compound  method  remark  diffusion barrier of the Mo vacancy along [001] [eV]  diffusion barrier of the Mo vacancy along [1-20] [eV]  Mo self-interstitial migration energy along [001] [eV]  Mo self-interstitial migration energy along [1-20] [eV]
Mo self-diffusion along the Σ5 (210)[001] symmetric tilt grain boundary in bcc Mo  PBEsol  the same calculation in r2SCAN missed its lab check; may depend on the cell's width  0.30  1.66  0.36  1.25